H_ad–Cr_W complex, free-standing 2H-phase WSe2 single layer by hybrid DFT (HSE06) (remark: the same atoms are lower as another defect; such sites, shapes and spins missed their lab check) => d(H–Se) to the nearest neighbour at q = -1 1.49 Å, height of the H atom above the outermost atomic plane (q = -1) 1.13 Å, Bader charge of H for the defect in charge state -1 -0.10 e, total magnetic moment (spin only) in charge state -2 3 μB, d(Cr–Se) to the nearest neighbour at q = -2 2.41 Å, Bader charge of Cr for the defect in charge state -2 1.10 e